According to DD-r2SCAN, Co(Sn) in cassiterite (SnO2) (total magnetic moment 3 μB for q = 0 and 4 μB for q = -1, metastable configuration at q = 0) (remark: such values missed their lab check) has an emission linewidth at 0 K for electron capture by the 0 charge state of 0.56 eV.
At the HSE06 ΔSCF on r2SCAN geometries level, an O atom (of a hydroxyl; neighbours Ga at 1.86 Å (which has 4 O), Zn at 2.05 Å (4 O); H at 0.983 Å; 0.98 Å from the defect) at interstitial H (charge -1; as a hydroxyl; nearest metals Ga at 2.4 Å, Zn at 2.4 Å, Zn at 2.8 Å, Zn at 3.0 Å and Zn at 3.1 Å) in amorphous Ga-Zn oxide (Ga:Zn = 1:5) (remark: a learned potential made the glass; metals trap two of the electrons, and in HSE06 such forms are almost never as stable as charge +1; includes a lasting rearrangement of the glass; without the cell's charged background, about 0.2 eV higher per unit of positive charge) shows an oxygen 1s core-level binding energy minus its mean value in the film without defects of 1.50 eV.